HSE gives a rhombohedral RbK4CuSb2(10-10) slab (R-3m) (8.5 Å film) a calculated band gap of 0.00 eV. LDA predicts that Ba<sub>3</sub>Mg<sub>3</sub>Au<sub>6</sub>ZnCd<sub>2</sub> (C2) has a calculated band gap of 0.00 eV. HSE gives the Ru<sub>4</sub>NiSi<sub>5</sub>(1 0 0) surface (C2/m) (5.9 Å film) a calculated band gap of 0.00 eV. r²SCAN gives the V<sub>5</sub>Al(1 0 0) surface (Cmmm) (6.4 Å film) a calculated band gap of 0.00 eV. HSE06@PBE gives Cs2NaLaBr2Cl4 (I4/mmm) a calculated band gap of 6.19 eV. HSE03 predicts that SiTe<sub>2</sub> (P2<sub>1</sub>/c) has a calculated band gap of 1.41 eV. PBE0-1/3 predicts that ordered P<sub>2</sub>Se<sub>1.5</sub>S<sub>1.5</sub> (P2<sub>1</sub>) has a calculated band gap of 4.27 eV. HSE06+D3(BJ) gives SbP (P-1) a calculated band gap of 0.00 eV.